{"formula": "AuIn₂/O-terminated diamond(001) metal-semiconductor junction", "xc": "r²SCAN", "interfacial energy [J m⁻²]": -1.49}
{"formula": "WN/6H-SiC(0001̄) metal-semiconductor junction", "xc": "r²SCAN", "interfacial energy [J m⁻²]": -0.69}
{"formula": "SrGe on 6H-SiC(0001)", "xc": "r²SCAN", "interfacial energy [J m⁻²]": 1.89}
{"formula": "Rh₂Sn/4H-SiC(0001̄) metal-semiconductor junction", "xc": "r²SCAN", "interfacial energy [J m⁻²]": 0.75}
{"formula": "Ni₂Si/InP(001) metal-semiconductor junction", "xc": "r²SCAN", "interfacial energy [J m⁻²]": 1.15}
{"formula": "ZrC/ZnO(0001̄) metal-semiconductor junction", "xc": "r²SCAN", "interfacial energy [J m⁻²]": -3.18}
{"formula": "ScGa on 3C-SiC(110)", "xc": "r²SCAN", "interfacial energy [J m⁻²]": 1.38}
{"formula": "PtSi/Si(001) metal-semiconductor junction, with interfacial Ag", "xc": "r²SCAN", "interfacial energy [J m⁻²]": 0.84}
{"formula": "InBi/ZnO(101̄0) metal-semiconductor junction", "xc": "r²SCAN", "interfacial energy [J m⁻²]": 0.81}
{"formula": "ZrVSi/H-terminated diamond(001) metal-semiconductor junction", "xc": "r²SCAN", "interfacial energy [J m⁻²]": 1.82}
{"formula": "ZrAl3 on GaN(000-1)", "xc": "r²SCAN", "interfacial energy [J m⁻²]": 0.32}
{"formula": "Sb/InGaP₂(001) metal-semiconductor junction", "xc": "r²SCAN", "interfacial energy [J m⁻²]": 0.56}
{"formula": "VZn₃/AlN(0001̄) metal-semiconductor junction", "xc": "r²SCAN", "interfacial energy [J m⁻²]": 1.60}
{"formula": "RuAl/CdSe(0001̄) metal-semiconductor junction", "xc": "r²SCAN", "interfacial energy [J m⁻²]": 0.94}
{"formula": "ScAu/c-BN(001) metal-semiconductor junction", "xc": "r²SCAN", "interfacial energy [J m⁻²]": 2.05}
{"formula": "VSb₂/6H-SiC(0001̄) metal-semiconductor junction", "xc": "r²SCAN", "interfacial energy [J m⁻²]": 1.51}
{"formula": "Zr₃Cu₄Si₂/c-BN(110) metal-semiconductor junction", "xc": "r²SCAN", "interfacial energy [J m⁻²]": 3.57}
{"formula": "Na/InAs(001) metal-semiconductor junction", "xc": "r²SCAN", "interfacial energy [J m⁻²]": -0.74}
{"formula": "Zn/Ge(111) metal-semiconductor junction", "xc": "r²SCAN", "interfacial energy [J m⁻²]": 0.58}
{"formula": "VIr on AlN(0001)", "xc": "r²SCAN", "interfacial energy [J m⁻²]": 2.11}
{"formula": "ScCu/F-terminated diamond(001) metal-semiconductor junction", "xc": "r²SCAN", "interfacial energy [J m⁻²]": -2.61}
{"formula": "Gd3Si5 on Si(001), with segregated Ge", "xc": "r²SCAN", "interfacial energy [J m⁻²]": 1.11}
{"formula": "Zr₂Ni/ZnS(110) metal-semiconductor junction", "xc": "r²SCAN", "interfacial energy [J m⁻²]": -0.57}
{"formula": "Mo₃Ge/diamond(111) metal-semiconductor junction", "xc": "r²SCAN", "interfacial energy [J m⁻²]": 3.17}